4H-SiC (P63mc), Be on C's site, 4H polytype, charge +3, spin 1/2, on the quasi-cubic site of C, about C1 symmetry, nucleus: Si with 3 C at 1.82 to 1.89 Å and 1 Be at 2.24 Å, 3.4 Å from the atom with the most spin by PBEsol on HSE06 geometries (remark: the isotropic part lacks core polarization) -> ²⁹Si a_iso -102 MHz, anisotropic ²⁹Si hyperfine constant b (A∥ = a + 2b) -22.8 MHz